First-principles data

Within transition-state theory on rev-vdW-DF2//r2SCAN+rVV10, HfI4 adsorbed on a-Si3N4 surface bearing 4.3 NH2 groups and 4.3 NH groups per nm² (at a gas pressure of 10 Pa, in a 1.16 nm² simulation cell) (remark: not checked against measurements; includes a surface proton's move; one patch of a glass that a learned potential made; the slab has a lower form) is found to have a base-10 logarithm of the equilibrium fractional coverage of the intact adsorbate at 250 °C, without reactions of 0.0. Within scalar-relativistic r2SCAN, a two-atom system of uncharged Cl and Lu in free space (energetically most favorable electronic state identified) is found to have an energy of the HOMO with the atoms 0.3 Å apart of -5.06 eV, an energy of the HOMO with the atoms 0.35 Å apart of -4.86 eV, an energy of the HOMO with the atoms 0.4 Å apart of -4.05 eV, an energy of the HOMO with the atoms 0.45 Å apart of -3.45 eV, an energy of the HOMO with the atoms 0.5 Å apart of -3.81 eV and an energy of the HOMO with the atoms 0.6 Å apart of -4.74 eV. Within ωB97M-V/SMD//B3LYP-D4, the first intermediate in the aqueous cleavage of the Si-O bond of Si(OH)F2-OSiH3 (a cluster model of SiO2) by water (helped by NH4⁺) (3 further explicit waters, etchant at 1 mol/L, associative path; at this point: adduct) is found to have a Si-O WBO (bond to leaving group) of 0.70, an IAO atomic charge at the Si centre of 1.98 e and an IAO-derived partial atomic charge on the O being displaced of -1.03 e. The band of the skeletal bend at N bonded to two C and Hf (mixed with the skeletal bend at Hf bonded to three N and Si; the higher in wavenumber of 2 such; 2 modes per cell) at the reacting site after the step Si-H* + Hf(NEtMe)4 → Si-Hf(NEtMe)3* + HNEtMe on Si(100)-(2×1), with one H on each dimer atom (1.2 nm² cell) was studied in r2SCAN+rVV10 (remark: the product may have lower forms), where its harmonic band position averaged over modes with intensities as weights equals 428 cm⁻¹ and its harmonic freq. (deuterated, H → D) equals 382 cm⁻¹. H2 on O-terminated TiN(111), with 1 ML O in the next-layer N sites and 1/3 of the O atoms capped by H (molecular adsorbate, areal density 1.08 nm⁻²) was studied in vdW-DF2 (remark: not checked against measurements; an idealized termination), where its adsorption energy (negative if bound) equals -0.09 eV. Interstitial Ni (Ni_i) in baddeleyite-type HfO2 (charge +3, spin 1/2, about C1 symmetry, nucleus: Ni with 4 O at 1.83 Å and 2 Hf at 2.56 to 2.61 Å, part of the defect and with the most spin) was studied in r2SCAN on HSE06 geometries (remark: transition-metal guests' couplings missed their lab check; the orbital term is left out, and may be large), where its ⁶¹Ni anisotropic hyperfine interaction constant b (A_∥ = a + 2b) equals -57.7 MHz. Within harmonic transition-state theory on rev-vdW-DF2, protonation of adsorbed acac by N2H4* to form Hacac* and NH2NH* on Ru(10-15) (Hacac: acetylacetone (enol), acac: acetylacetonate) (remark: this method missed its lab check on barriers) is found to have a log10 of the site-normalized forward rate constant in s⁻¹ at unit coverages, 200 °C of 7.9, a log10 of the site-normalized forward rate constant in s⁻¹ at unit coverages, 300 °C of 8.7, a log10 of the site-normalized forward rate constant in s⁻¹ at unit coverages, 400 °C of 9.4 and a log10 of the backward rate constant in site⁻¹ s⁻¹ at 300 °C and unit coverages of 10.0. Within r2SCAN+rVV10, (2,4-dimethylpentadienyl)(ethylcyclopentadienyl)ruthenium adsorbed on Mo(110), with half a layer of O in threefold hollows (2×1) (coverage 0.89 per nm², intact) (remark: not checked against measurements) is found to have an adsorption energy (negative if bound) of -1.28 eV. the aqueous reaction of HF with SiF3–NHSiH3 (a molecular model of silicon nitride) to cleave the Si–N linkage (associative attack at 1 molar etchant, with 3 more water molecules included explicitly) was studied in ωB97M-V/C-PCM//B3LYP-D4 (remark: this method missed its lab check; ωB97M-V's Si-N barriers are far below those from measured etch rates), where its activation free energy at 25 °C (largest rise from the reactants or any earlier minimum) equals 54.7 kJ/mol and its log10 of the reaction rate per bond in 1/s from the Eyring equation at 25 °C with 1 M etchant equals 3.2. The reaction Mg* + 2 Cl* + C2H6(g) → Mg vacancy + MgCl(C2H5)(g) + HCl(g) at a top Mg atom (originally bonded to 5 Cl) on MgCl2(10-14) surface (1.56 nm² surface cell) was studied in HSE06-D3(BJ)//r2SCAN+rVV10 (remark: r2SCAN+rVV10 missed its lab check on which materials etch), where its total reaction energy per atom removed equals 5.81 eV. A C atom (bonded to N and 2 C; C-N 1.35 Å, C-C 1.39 to 1.41 Å) of intact adsorbed benzotriazole on Ir(111)-(2×2) with 0.25 ML of O in fcc sites (surface coverage 0.98 nm⁻²) was studied in RPBE ΔSCF on r2SCAN+rVV10 geometries (remark: its lab check passed, but had no case like this), where its Fermi-referenced C 1s XPS binding energy calibrated to a single measured peak equals 285.75 eV. The reaction HfCl4 → HfCl3* + Cl* (dissociative adsorption) on uncovered InAs(110) surface (1.57 nm² surface cell) was studied in r2SCAN+rVV10, where its interatomic distance of the newly created Hf-As bond in the reaction product equals 2.57 Å and its interatomic distance of the newly created Cl-In bond in the reaction product equals 2.39 Å.